As1 K2 S3 Tl1 (P213)
functional: r2SCAN+rVV10
signed distance to the hull of all other phases (positive above): 1 meV atom⁻¹

Mo1 Se4 W1 (Pmm2)
functional: r2SCAN+D4
signed distance to the hull of all other phases (positive above): 24 meV atom⁻¹